First-principles data

[DFT (r2SCAN)] Ca3Ni7In2 (R-3m): distance between nearest nickel atoms = 2.43 angstrom, NN Ni–In separation = 2.59 angstrom, NN Ca–Ni separation = 2.95 angstrom, NN Ca–In separation = 3.06 angstrom
[DFT (r2SCAN)] PdTiO4 (I41md): valence-band separation Ev1 − Ev2 = 0.17 eV